Simulation summary

* NiFe(110) surface (P4/mmm), 6.9 Å film: EAM (force field) γ_surf 1.67 J/m^2
* cubic BAs(110) surface (F4̄3m), 11.8 Å film: PBE+D3(BJ) (remark: doubtful: it includes the strain energy of another functional's geometry) γ_surf 1.90 J/m^2